First-principles data

Compound; Space group; System; Theory; Remark; Result
3C-SiC; F-43m, cubic; Zr-for-Si substitution (Zr_{Si}), zero net charge; HSE06 (partly with r²SCAN force constants) + T-matrix; "not checked against measurements; from a small supercell, whose images affect the defect strongly"; resonant phonon-scattering frequency 4.6 THz
a Si dangling bond (backed by three O) near the interface of SiO2 on Si0.75Ge0.25(001) strained to Si; -; 3.6 Å into the amorphous SiO2 from interface 2, total charge 0, reaction: Si• + H2 → Si-H + H; r²SCAN + harmonic transition-state theory; "one path at one site in one model; the products have a lower arrangement; only H's modes are counted; no tunnelling; the same calculation in HSE06 missed its lab check"; "kinetic isotope effect on the reverse rate, hydrogen over deuterium (at 125 °C) 2.3; kinetic isotope effect on the reverse rate, hydrogen over deuterium (at 400 °C) 1.8"
F on O's site in a stack of monoclinic HfO₂(010) between TiN(001) electrodes; -; in the m-HfO₂ dielectric, 4.4 Å from the terminating plane of the electrode at interface 1, first shell of 3 Hf, density per area 9.4×10¹³ cm⁻²; hybrid DFT (HSE06); "one site in one model; includes another atom's leaving its site; includes a wider rearrangement of the stack; another form of the defect shifts it differently; only its sign was checked against measurements"; shift of the electron barrier (positive if the effective work function rises) 0.16 eV
quartz-type GeO₂; -; vacant O site (Va_{O}), charge 0, atom: Ge with 3 O at 1.77 to 1.78 Å and 1 Ge at 2.51 Å, 1.5 Å from the defect; HSE06 ΔSCF on r²SCAN geometries; such values missed their lab check; core-level Ge 2p binding-energy shift (relative to the perfect crystal) -0.30 eV